DFT results

Within revTPSS, rock-salt GeC (#225) is found to have an electronic DOS in a window of about ±0.2 eV centered on the Fermi energy of 0.416 states/eV per atom and an average v<sub>F</sub> of 7.011 10⁵ m/s.

Se (#221) (+2.4% equibiaxial strain in (001)) was studied in PBE, where its electronic DOS in a window of about ±0.2 eV centered on the Fermi energy equals 0.535 states/eV per atom and its half-trace of the in-plane stress tensor (compression negative) equals 3.072 GPa.

Experiment gives FeCo (Pm-3m) an ordered moment of 3.05 μB (ordered CsCl type, for Fe, approximate). Within LDA, B2 FeCo (Pm-3m) is found to have an electronic DOS in a window of about ±0.2 eV centered on the Fermi energy of 0.830 states/eV per atom, a spin polarization around the Fermi energy of -69.14 % and a largest local spin magnetic moment μ<sub>spin</sub> of 2.572 Bohr magnetons.

Within RPBE+SOC, MoReS<sub>6</sub> (#83) (at 4 GPa) is found to have an electronic DOS in a window of about ±0.2 eV centered on the Fermi energy of 0.344 states/eV per atom.

Within PBEsol, Mo2NiCo (P3m1) (on the lattice of Mo2RuCo) is found to have an electronic DOS in a window of about ±0.2 eV centered on the Fermi energy of 1.049 states/eV per atom, an average v<sub>F</sub> of 2.961 10⁵ m/s, a spin polarization around the Fermi energy of -9.62 % and a largest local spin magnetic moment μ<sub>spin</sub> of 0.884 Bohr magnetons.

Within PBE, NaLiGe2 (Imm2) is found to have an electronic DOS in a window of about ±0.2 eV centered on the Fermi energy of 0.147 states/eV per atom.

ScVC<sub>2</sub> (#166) was studied in PBE, where its electronic DOS in a window of about ±0.2 eV centered on the Fermi energy equals 0.220 states/eV per atom and its average v<sub>F</sub> equals 4.041 10⁵ m/s.

TaMoTe<sub>4</sub> (#187) (+2.4% equibiaxial strain in (0001)) was studied in PBE, where its electronic DOS in a window of about ±0.2 eV centered on the Fermi energy equals 0.518 states/eV per atom.

ScTaC2 (R-3m) was studied in PBEsol, where its electronic DOS in a window of about ±0.2 eV centered on the Fermi energy equals 0.147 states/eV per atom, its Hill shear modulus equals 183.1 GPa, its Young's modulus (Voigt–Reuss–Hill average) equals 440.8 GPa, its second-order elastic constant C<sub>11</sub> equals 499.3 GPa, its second-order elastic constant C<sub>12</sub> equals 121.8 GPa and its second-order elastic constant C<sub>13</sub> equals 133.1 GPa.

Within PBEsol, MnFeAuAl (#216) (using the MnFeNiAl cell parameters) is found to have an electronic DOS in a window of about ±0.2 eV centered on the Fermi energy of 0.501 states/eV per atom, an average v<sub>F</sub> of 3.997 10⁵ m/s, a spin polarization around the Fermi energy of 14.84 %, a Hill shear modulus of 83.26 GPa, a Young's modulus (Voigt–Reuss–Hill average) of 231.9 GPa and a second-order elastic constant C<sub>11</sub> of 392.1 GPa.

CoAg (P-6m2) was studied in WC, where its electronic DOS in a window of about ±0.2 eV centered on the Fermi energy equals 1.132 states/eV per atom, its average v<sub>F</sub> equals 3.037 10⁵ m/s, its spin polarization around the Fermi energy equals -73.99 % and its largest local spin magnetic moment μ<sub>spin</sub> equals 1.791 Bohr magnetons.

Within RPBE, Bi<sub>2</sub>RuAlO<sub>6</sub> (#148) is found to have an electronic DOS in a window of about ±0.2 eV centered on the Fermi energy of 0.432 states/eV per atom, a spin polarization around the Fermi energy of -89.65 % and a largest local spin magnetic moment μ<sub>spin</sub> of 0.697 Bohr magnetons.

Within r²SCAN, Li3SeS2 (P4/mmm) (at 20 GPa) is found to have an electronic DOS in a window of about ±0.2 eV centered on the Fermi energy of 0.217 states/eV per atom.

Nb<sub>3</sub>RuCN<sub>2</sub> (#107) (at 6 GPa) was studied in SCAN, where its electronic DOS in a window of about ±0.2 eV centered on the Fermi energy equals 0.516 states/eV per atom.

FeNiSbI (P3m1) (on the lattice of FeNiSbBr) was studied in PBE, where its electronic DOS in a window of about ±0.2 eV centered on the Fermi energy equals 0.989 states/eV per atom, its average v<sub>F</sub> equals 2.254 10⁵ m/s, its spin polarization around the Fermi energy equals -40.78 % and its largest local spin magnetic moment μ<sub>spin</sub> equals 1.208 Bohr magnetons.

Within r²SCAN, OsPt2 (Immm) is found to have an electronic DOS in a window of about ±0.2 eV centered on the Fermi energy of 1.301 states/eV per atom and an average v<sub>F</sub> of 3.558 10⁵ m/s.